Calculated properties

[r²SCAN molecular dynamics] clean monoclinic HfO2(-111) surface, one impact of a neutral 25 eV He atom, normal impact, in-plane distance from the aim point 0.80 Å for O (depth 1.2 Å) and 1.59 Å for Hf (depth 1.2 Å), sample at 0 K, depths referenced to the topmost host atom, negative outward (remark: one trajectory, not a mean): nearest-neighbor distance of the projectile at t = 0.4 fs = 3.09 Å, nearest-neighbor distance of the projectile at t = 2.2 fs = 2.70 Å, nearest-neighbor distance of the projectile at t = 4.1 fs = 2.10 Å, nearest-neighbor distance of the projectile at t = 6 fs = 1.52 Å, nearest-neighbor distance of the projectile at t = 8.1 fs = 1.11 Å, nearest-neighbor distance of the projectile at t = 10.7 fs = 1.27 Å
[DFT-r2SCAN] a-In-Zn-O (cation ratio In:Zn = 5:1), In atom (neighbours O at 2.03, 2.03, 2.16, 2.21 and 2.30 Å; nearest metal In at 3.11 Å; 2.54 Å from the defect) at interstitial H (charge +1; as a hydroxyl; nearest metals In at 2.5 Å, In at 2.6 Å, In at 2.7 Å, In at 2.8 Å and Zn at 2.9 Å) (remark: not checked against measurements; a learned potential made the glass; without the cell's charged background, about 0.2 eV higher per unit of positive charge; with the core hole its sign may differ): initial-state contribution to the In 1s binding energy shift from the average over In atoms in the defect-free film = 0.36 eV, change in the atom's initial-state In 1s binding energy on introducing the defect = 0.34 eV
[r²SCAN+rVV10] a-SiC:H with 42 at.% H (modeled as Si40C44H60), reaction Si-C + HBr → Si-Br + H-C of one molecule with one Si-C bond, at one 1.88 Å bond picked for a low transition state, with the attacked Si bonded to 3 C and 1 Si, and the leaving C to 2 H and 2 Si at angles of 111°, 111° and 112° to the bond, in the product (remark: the glass is a bond-switching model): internuclear distance r between the attacked silicon and the leaving carbon = 3.47 Å, r(Si_attacked–Br_molecule) = 2.33 Å, interatomic distance between the reacting molecule's Br and the migrating H = 3.03 Å, distance between the leaving C and the transferred H = 1.09 Å
[ωB97X-D3(BJ)] gas-phase reaction Pt(CH3)2(cod) + Si2Cl6 → Pt(SiCl3)(CH3)(cod) + SiCl3CH3, cod: 1,5-cyclooctadiene: ΔSr(T = 298 K, P = 1 bar) = 5.5 J/(mol K), vibrational zero-point term in ΔrH = 1.4 kJ mol⁻¹
[HSE06 on r²SCAN geometries] amorphous In-Ga-Zn oxide (In:Ga:Zn = 3:2:1), O atom (bonded to 3 In and 1 Zn at 1.98 to 2.30 Å), defect-free, quenched sample 8 (remark: such values missed their lab check; a learned potential made the glass): ¹⁷O NMR quadrupolar coupling parameter C_Q = -1.25 MHz
[r²SCAN on HSE06 geometries] rutile stannic oxide in P4_2/mnm, tetragonal, F_O–In_Sn center, charge +1, spin 1/2, about Cs symmetry, nucleus: Sn with 6 O at 2.01 to 2.18 Å, 2.18 Å from the atom with the most spin: ∫(ρ↑ − ρ↓) dV over the atom's Voronoi cell = -0.007 electrons
[HSE06 on r²SCAN geometries] SiGe (F-43m) with Mn on 3.12% of the Ge sites (7.3×10²⁰ cm⁻³), ordered alloy, periodic array of neutral dopants, at the undoped r2SCAN lattice, no spin-orbit coupling (remark: not checked against measurements): rms electron–impurity matrix element times supercell volume at momentum transfer 0.57 Å⁻¹, 0.04 eV from the band edge = 21 eV Å³
[PBEsol on HSE06 geometries] monoclinic zirconium dioxide in P2_1/c, monoclinic, Sc_Zr–Ta_Zr center, charge -1, spin 1/2, about C1 symmetry, nucleus: O with 1 Ta at 2.02 Å and 2 Zr at 2.09 to 2.15 Å, 2.02 Å from the atom with the most spin: a_iso(¹⁷O) = 3.31 MHz, A_dip(¹⁷O) (A∥ = A_iso + 2A_dip) = -1.94 MHz, CQ(¹⁷O) = -1.39 MHz, ∫(ρ↑ − ρ↓) dV over the atom's Voronoi cell = 0.027 electrons
[r²SCAN+rVV10//rev-vdW-DF2] TaCl5 adsorbed on the Si-terminated (10-12) face of TaSi2 after preadsorption of 3.9 N(CH3)2 species per nm², supercell area of 1.53 nm² (remark: the same calculation in rev-vdW-DF2 missed its lab check on clean surfaces; it binds differently on the clean surface): E_ads − E_ads(clean surface), positive if weaker = 1.15 eV
[DFT-r2SCAN] a-In-Zn-O (cation ratio In:Zn = 1:2), O atom (bonded to 2 In and 2 Zn at 1.95 to 2.19 Å), melt-quench model no. 4, without defects (remark: such values missed their lab check; a learned potential made the glass): ¹⁷O NMR quadrupolar coupling parameter C_Q = 4.92 MHz, EFG tensor asymmetry = 0.11
[DD-r²SCAN] beta-silicon nitride in P6_3/m, hexagonal, Mg_Si–Mg_Si center, ground-state structure at each charge state q (remark: the pair may not be bound; not checked against measurements): transition level ε(2−/3−) measured from the VBM = 2.62 eV, pressure dependence of the (-2/-3) level above EV, d(ET − EV)/dP = 29 meV/GPa, ∂(E_CBM − ε(-2/-3))/∂P = -15 meV/GPa
[r²SCAN+rVV10] a 5-atom Bi cluster on monolayer 1T-SnS2, unreacted with the surface (remark: this method missed its lab check): heaped or upright form energy, taken relative to the flat-lying form = -1.58 eV
[r²SCAN+rVV10] clean (110) surface of molybdenum, surface Mo atom (bonded to 10 Mo, and to 2 C and Mo of the adsorbate; 0.2 Å above the adsorbate-free surface's top heavy atom; one of 3 alike) beside intact adsorbed Mo(C6H6)2, θ = 0.89 nm⁻² (remark: partly dissociated, with a bond stretched by over 18%): Mo-Mo bond length (min) = 2.67 Å, longest Mo–Mo bond length = 3.40 Å, shortest surface–adsorbate Mo–C distance = 2.51 Å, d_max(Mo–C) to the adsorbate = 2.52 Å, Mo–Mo(adsorbate) bond length = 2.62 Å
[DFT-HSE06] 2H-aluminum nitride, O_N–O_N center, charge -1, spin 1/2, about C1 symmetry, nucleus: Al with 3 N at 1.94 to 1.98 Å and 1 Al at 2.54 Å, 3.0 Å from the atom with the most spin (remark: this charge is never the stable one; the isotropic part lacks core polarization): isotropic hyperfine parameter a for ²⁷Al = -70.9 MHz, axial part b of the aluminum-27 hyperfine interaction (A∥ = A_iso + 2b) = 12.4 MHz
[PBEsol ΔSCF on r²SCAN geometries] zinc blende gallium(III) arsenide in F-43m, cubic, Mo_Ga, charge -1, atom: Ga with 4 As at 2.45 to 2.46 Å, 4.0 Å from the defect (remark: such values missed their lab check, which had only other elements; one k-point can split like atoms by about 0.3 eV): Ga 2p core-level binding energy shift from the defect-free crystal = -0.40 eV
[DD-PBE0 on HSE06 geometries] β-Ga2O3 in C2/m, Sr on Ga's site, charge 0, spin 1/2, on the Ga site with 6 O at a mean 2.00 Å, about C1 symmetry, nucleus: Ga with 6 O at 1.93 to 2.06 Å, 4.1 Å from the atom with the most spin (remark: a lower, rearranged state exists): e²qQ/h for ⁶⁹Ga = 18.1 MHz, ∫(ρ↑ − ρ↓) dV over the atom's Voronoi cell = 0.001 electrons